First-principles data

Formula	Symmetry	System	Theory	Remark	Lowest plasmon energy (best-conducting or mean polarization) [eV]
Li₂Ca₃Hf₈N₁₂	#166	-	r2SCAN+rVV10, for the best-conducting or the mean polarisation	-	2.06
RbNaAu	#62	-	r2SCAN, for the best-conducting or the mean polarisation	-	2.83
Sr₂GaSiC₆	#187	wavelength: 800, thickness: 10	PBEsol, for the best-conducting or the mean polarisation	-	8.00
CsRh₂Si₂	#139	-	r2SCAN+rVV10, for the best-conducting or the mean polarisation	-	19.58
ScRu₃C	#221	-	r2SCAN, for the best-conducting or the mean polarisation	-	10.20
Y4PtTe3	Pm-3m	-	r2SCAN+rVV10, for the best-conducting or the mean polarisation	-	15.67
MgPd₂Sn	#225	-	r2SCAN, for the best-conducting or the mean polarisation	-	2.26
La₂YBi₃Te₂	#139	wavelength: 633, thickness: 10	r2SCAN, for the best-conducting or the mean polarisation	-	13.99
Mg₂ZnGa	#225	wavelength: 800, thickness: 10	PBEsol, for the best-conducting or the mean polarisation	-	12.33
Ta₂Se	#129	-	r2SCAN, for the best-conducting or the mean polarisation	above a zero of ε1 at 0.84 eV that is too damped to count	21.86
Li7Ge2	Cmmm	-	r2SCAN, for the best-conducting or the mean polarisation	above a zero of ε1 at 0.84 eV that is too damped to count	12.67
BaSrMg₂Rh	#59	-	r2SCAN, for the best-conducting or the mean polarisation	-	6.80
Ta₃WS₈	#194	-	r2SCAN, for the best-conducting or the mean polarisation	-	1.15
BaMgSnBi	#139	-	r2SCAN+rVV10, for the best-conducting or the mean polarisation	above a zero of ε1 at 1.66 eV that is too damped to count	10.99
AlB2-type yttrium diboride	-	-	r2SCAN+rVV10, for the best-conducting or the mean polarisation	-	1.31
MgPd₂In₂	#164	-	r2SCAN+rVV10, for the best-conducting or the mean polarisation	above a zero of ε1 at 2.13 eV that is too damped to count	12.22
NiGaAl	F-43m	-	r2SCAN, for the best-conducting or the mean polarisation	-	16.44
Ca₂GaSiC₆	#160	-	r2SCAN, for the best-conducting or the mean polarisation	-	8.79
NbPdSn	#216	wavelength: 633, thickness: 10	PBEsol, for the best-conducting or the mean polarisation	above a zero of ε1 at 0.77 eV that is too damped to count	14.33
YPd₂Sn	#225	-	r2SCAN, for the best-conducting or the mean polarisation	-	12.77
Pd₂AlSi	#225	wavelength: 633, thickness: 10	PBEsol, for the best-conducting or the mean polarisation	-	18.14
Ba5Mg30P7	P4/mmm	-	r2SCAN, for the best-conducting or the mean polarisation	above a zero of ε1 at 3.45 eV that is too damped to count	11.52
Lu₂Te	#166	-	r2SCAN+rVV10, for the best-conducting or the mean polarisation	-	13.22
MgInN	#164	-	r2SCAN+rVV10, for the best-conducting or the mean polarisation	-	8.91
LiMgCdIn	#216	wavelength: 250, thickness: 10	PBEsol, for the best-conducting or the mean polarisation	-	10.08
HfCu₂P₂	#164	-	r2SCAN, for the best-conducting or the mean polarisation	-	7.97
Ca₂Pt₂Cd	#71	-	r2SCAN, for the best-conducting or the mean polarisation	-	10.22
IrGaGe	F-43m	wavelength: 800, thickness: 10	PBEsol, for the best-conducting or the mean polarisation	-	18.90
ZrIrBe	#62	wavelength: 450, thickness: 10	PBEsol, for the best-conducting or the mean polarisation	-	20.87
LiAuZn2	Fm-3m	-	r2SCAN, for the best-conducting or the mean polarisation	-	8.52
KCu₄Se₃	#123	-	r2SCAN+rVV10, for the best-conducting or the mean polarisation	-	1.13
ordered Mg₀.₆Hg₀.₄	#127	-	r2SCAN, for the best-conducting or the mean polarisation	-	9.50